Simulation summary

amorphous InGaO_x (In/Ga = 1/2), Ga atom (bonded to 5 O; 3.15 Å from the defect) at an O vacancy holding one H (charge -1; as H on metal; the missing O was bonded to 1 In and 2 Ga; nearest metals Ga at 1.6 Å, In at 1.7 Å, Ga at 2.1 Å, Ga at 3.2 Å and Ga at 3.8 Å) by HSE06 on r²SCAN geometries (remark: such values missed their lab check; a learned potential made the glass; metals trap two of the electrons, and in HSE06 such forms are almost never as stable as charge +1; the sign means little, as η is near 1) → ⁷¹Ga quadrupolar coupling constant C_Q 13.9 MHz
Ge(100)-(2×1), with one OH and one H on each dimer, and every OH on the same side of the row, surface Ge atom (bonded to 3 Ge, and to Cl of the adsorbate; 1.7 Å below the adsorbate-free surface's top heavy atom) beside reacted ZrCl4 (split into Cl3HOZr (with OH from the slab, on O) and Cl (on Ge)), coverage 0.78 per nm² by HSE06 ΔSCF on r²SCAN+rVV10 geometries (remark: its lab check passed, but had no case like this; a 3p hole stands in for the 3d one; other products may be lower) → Ge 3d5/2 core ionization energy (relative to the vacuum level of the surface with no adsorbate, calibrated using one experimental peak) 34.60 eV, ΔE_B(Ge 3d5/2) relative to the substrate line 0.65 eV
monoclinic HfO2 (P21/c), Ca on Hf's site next to a vacancy of O, on the O site with 3 Hf neighbours at a mean 2.08 Å, net spin 1 μB at charge +1 and 0 μB at charge 0 by DD-r²SCAN (remark: one charge is never the lowest (negative U); such values missed their lab check) → vertical PL energy, conduction band electron captured by the defect at q = +1 4.06 eV
ZB AsGa, substitutional tungsten on the gallium site, spin magnetic moments of 2 and 1 μB in charge states +1 and 0, respectively by HISS (remark: the spin is unsure; such values missed their lab check) → lattice relaxation energy in charge state +1, starting from the relaxed structure of charge state 0 0.08 eV, Huang–Rhys S of the final charge state +1 after a vertical transition at the geometry of charge state 0 3.4, effective phonon energy at charge +1, +1/0 configuration coordinate 21 meV, lattice relaxation energy in charge state 0, starting from the relaxed structure of charge state +1 0.08 eV, Huang–Rhys S of the final charge state 0 after a vertical transition at the geometry of charge state +1 3.3, effective phonon energy at charge 0, +1/0 configuration coordinate 21 meV
formation of IrH(PF3)3* and PF3* from IrH(PF3)4* on iridium (111) precovered with CO at an areal density of 5.6 × 10¹⁴ cm⁻², 1.61 nm² of surface per periodic cell by optB88-vdW//rev-vdW-DF2 (remark: the same calculation in rev-vdW-DF2 missed its lab check on clean surfaces' barriers; an adsorbed state may be short-lived; no saddle was found on the path) → energy barrier of the proposed pathway from the adsorbed reactant 0.92 eV
P42/nmc tetragonal ZrO2:(Y,H), Y on 3.12% of cation sites, H on 1.56% of anion sites, fully relaxed, single Zr31YO63H SQS by LDA (remark: the same calculation in r2SCAN+rVV10 missed its lab check) → relative energy with respect to the ferroelectric Pca2_1 phase 7.0 meV per formula unit
cubic rocksalt (B1) Al0.75Sc0.25N with calcium and silicon substituting 4.17% and 4.17% of the cations, respectively, fully relaxed, single Al32Sc12Si2Ca2N48 SQS by r²SCAN+rVV10 → effective number of nearest neighbors of Al 5.8, average bond distance of Al to its bonded neighbors 2.059 Å, effective number of nearest neighbors of Sc 5.9, average bond distance of Sc to its bonded neighbors 2.163 Å, effective number of nearest neighbors of Ca 5.9, average bond distance of Ca to its bonded neighbors 2.255 Å
hydroxyl-covered wurtzite-type ZnO(0001) bearing 5.6 bridge-bonded OH groups per square nanometer, surface O atom (bonded to H and 2 Zn; 0.1 Å above the adsorbate-free surface's top heavy atom; one of 2 alike) beside the adsorbed product of the step O-H* + Hf(NMe2)4 → O-Hf(NMe2)3* + HNMe2, adsorbate coverage of 0.92 per nm² by r²SCAN ΔSCF on r²SCAN+rVV10 geometries (remark: its lab check passed, but had no case like this; the slab has an unscreened polarization field; the product may have lower forms) → O 1s final-state shift vs. the substrate line 0.96 eV
hydroxylated α-cristobalite SiO2(101) (single silanols, 4.9 OH/nm²), band of the rock of CH3 bonded to Si (the highest in wavenumber of 3 such; 3 modes per cell) at the reacting site before the step O-SiMe3* + SiH2Cl2 → O-SiH2Cl* + SiMe3Cl (earlier: SiMe3(NMe2) binds at O-H and loses NMe2 as HNMe2), cell covering 1.6 square nanometres by r²SCAN+rVV10 (remark: such values missed their lab check in r2SCAN+rVV10) → intensity-weighted ⟨ν̃_harm⟩ 858 cm⁻¹, harmonic frequency ω of the deuterated analog (D for H) 751 cm⁻¹
Si(110) with an overlayer of SiO2, Si atom (bonded to 2 O at 1.61 to 1.63 Å and 2 Si at 2.31 to 2.34 Å; bonded to the added O; 0.6 Å into the Si from the interface) at interstitial O (charge 0; 2.0 Å into the Si from the interface) in a stack by HSE06 ΔSCF (remark: atoms' shifts narrowly missed their lab check; one small model of the interface; the frozen core made Si's shifts 12% too large in test molecules) → binding-energy shift of the Si 2p photoemission line from its mean position in the defect-free Si interior 1.42 eV
rupture of the Si–N linkage of Si(NH2)3–NH2 (a molecular model of silicon nitride) on reaction with the F⁻ ion in water, 1 extra explicit H2O, 1 M etchant, associative mechanism by ωB97M-V/SMD//B3LYP-D4 (remark: this method missed its lab check; with so few waters the separated reactants lie too high, so the etchant seems too reactive) → electronic energy change on forming the reactant complex from the isolated reactants -28.7 kJ mol⁻¹, electronic energy of transition state 1 (silicon–fluorine bond formation) referenced to the infinitely separated reactants 2.2 kJ mol⁻¹, electronic energy of INT1 (adduct) relative to the isolated reactants -20.9 kJ mol⁻¹, electronic energy of the hydrogen-transfer transition state (TS2) referenced to the infinitely separated reactants -11.3 kJ mol⁻¹, electronic energy change on forming the second intermediate (an adduct) from the isolated reactants -21.7 kJ mol⁻¹, electronic energy of TS3 (Si-N bond cleavage) relative to the separated reactants 12.3 kJ mol⁻¹
bare Ni(111), ordered monolayer of the carboxylic acid C7HF5O2 (R-COOH → RCOO* + ½ H2, R = pentafluorophenyl) by r²SCAN+rVV10 on rev-vdW-DF2 geometries (remark: this kind of calculation missed its lab check) → surface density that minimises the energy per adsorbed molecule (2.75, 3.21 and 3.85 compared) 3.85 molecules/nm²
Si(100)-(2×1), with one NH2 and one H on each dimer, and every NH2 on the same side of the row, B atom (bonded to 3 F, and to N of the surface) of intact adsorbed BF3, coverage 0.85 per nm² by PBEsol ΔSCF on r²SCAN+rVV10 geometries (remark: not checked against measurements) → ΔE_B(B 1s) relative to B bound to 3 F in BF3(g) -4.78 eV
bare tetragonal SrTiO3(001), SrO-ended, ordered monolayer of the carboxylic acid C11H5F17O2 (R-COOH → RCOO* + H*, R = 1H,1H,2H,2H-perfluorodecyl, H* on a surface anion), 3.3 molecules/nm², 1 per cell by optB88-vdW on rev-vdW-DF2 geometries (remark: this kind of calculation missed its lab check; such changes were mostly too negative) → coating-induced work function change Δφ from the vacuum level shift under flat-band conditions 3.29 eV
wet-etch step in which HF in water breaks the Ga-As bond of the GaAs cluster model Ga(OH)2(H2O)-AsH2, microsolvated with 1 extra explicit H₂O, c(etchant) = 1 mol L⁻¹, new group adds to the metal first by LC-ωPBE-D3(BJ)/SMD//B3LYP-D4 (remark: this method missed its lab check; the change with temperature is unreliable; the metal has fewer neighbors than in many solids, so may react far more easily than its film; the metal may hold too few waters; ωB97M-V's barriers on metals are below measured ones) → log₁₀(k_TST/s⁻¹) per bond (80 °C, [etchant] = 1 M) 3.9
Cl2 adsorbed on bare Pd(111), coverage 0.95 per nm², reacted: split into 2 × Cl (on Pd), 1 Cl-Cl bond opened by vdW-DF2 → shortest Cl-Pd bond length between adsorbate and surface 2.55 Å
unsaturated bond on a Ge atom bonded to three other Ge atoms, close to the interface of Al2O3 on Ge(001), 0.6 Å into the Ge from interface 2, the lower (001) face of Ge against Al2O3, total charge 0, reaction: among the atoms of Ge• + HCl, a step that breaks O-Al, Al-Cl, O-H and Al-Cl and forms Ge-Cl, Ge-H and Al-O by HISS + transition-state theory with a kT/h prefactor (remark: one path at one site in one model; a more direct path may be much lower; not checked against measurements) → log10 of the forward rate constant (s⁻¹) from the ZPE-corrected barrier at 125 °C -22.2, log10 of the forward rate constant (s⁻¹) from the ZPE-corrected barrier at 400 °C -7.6, zero-point-corrected log10 of the reverse reaction rate in s⁻¹ at 125 °C 4.0, zero-point-corrected log10 of the reverse reaction rate in s⁻¹ at 400 °C 7.9
amorphous multicomponent oxide with In, Ga and Zn cations in a mole ratio of 1:4:1, Ga atom (bonded to 4 O; 3.20 Å from the defect) at an O vacancy holding one H (charge +1; as H on metal; the missing O was bonded to 1 In and 2 Ga; nearest metals Ga at 1.8 Å, Ga at 1.9 Å, In at 2.4 Å, Ga at 3.2 Å and Ga at 3.5 Å) by HSE06 on r²SCAN geometries (remark: such values missed their lab check; a learned potential made the glass) → ⁷¹Ga quadrupolar coupling constant C_Q -14.6 MHz
the second transition state in the aqueous cleavage of the Si-N bond of Si(OSiH3)3-NHSiH3 (a cluster model of silicon oxynitride) by OH⁻ with N(CH3)4⁺, 3 further explicit waters, etchant at 1 mol/L, its parts already together, associative path; at this point: Si-N breaks and 2 H transfers by B3LYP-D4/C-PCM → length of the Si–N bond to the leaving group 1.939 Å, modulus of the imaginary frequency ω_i 916 cm⁻¹
zinc-blende GeSi, pair made of substitutional phosphorus on the silicon site and a silicon monovacancy, ordered compound, not a random alloy, M_tot(q = +1) = 0 μB, M_tot(q = 0) = 1 μB by DD-r²SCAN (remark: the same atoms are lower as another defect; the spin is unsure; a lower electronic state was found; such values missed their lab check) → vertical PL energy, conduction band electron captured by the defect at q = +1 0.88 eV, Franck-Condon photoionization energy for hole release from charge +1 0.22 eV
Ga vacancy decorated with 2 H atoms near the Al2O3/GaN(0001) interface, d = 3.4 Å into GaN, interface 1: Ga-polar GaN(0001)/Al2O3 by HISS (remark: one site in one model; a metastable level in HSE06; includes a wider rearrangement of the stack; the same calculation in HSE06 missed its lab check) → +4/+3 trap level above the GaN valence band edge 0.63 eV, +2/+1 trap level above the GaN valence band edge 2.20 eV, +1/0 trap level above the GaN valence band edge 1.28 eV
H_i in a-In-W-O (In:W = 5:1), independent structural model 2 with 165 atoms by DD-PBE0 + transition-state theory with r²SCAN prefactors (remark: a learned potential made the glass; the activation energy is too high, to judge by measurements on In-Ga-Zn oxides) → log10 of the defect diffusion coefficient in cm²/s for charge state +1 at 100 °C -23.5, log10 of the defect diffusion coefficient in cm²/s for charge state +1 at 200 °C -18.7, log10 of the defect diffusion coefficient in cm²/s for charge state +1 at 300 °C -15.6, log10 of the defect diffusion coefficient in cm²/s for charge state +1 at 400 °C -13.5
clean NiAl(110), ordered monolayer of the phosphonic acid C11H25O4P (R-PO(OH)2 → RPO3H* + ½ H2, R = 11-hydroxyundecyl), 4.33 molecules/nm², 1 per cell by rev-vdW-DF2 (remark: this kind of calculation missed its lab check; such tilts were far too large) → tilt angle of the tails relative to the surface normal 37 degrees
hydroxyl-covered α-Al2O3(0001) surface bearing 15.3 bridging OH groups nm⁻², reaction O-AlMe(OiPr)* + O3 → O-AlMe(OCMe2-OOOH)* (oxidant's insertion; following O-H* + AlMe2(OiPr) → O-AlMe(OiPr)* + CH4; the grafted Al is bonded to one O and one OH of the surface), cell cross-section 1.37 nm² parallel to the surface by ωB97M-V//r²SCAN+rVV10 (remark: not checked against measurements) → energy of the product relative to the separated reactants -2.80 eV, product energy referenced to the separated reactants, at the energetically preferred site found -2.95 eV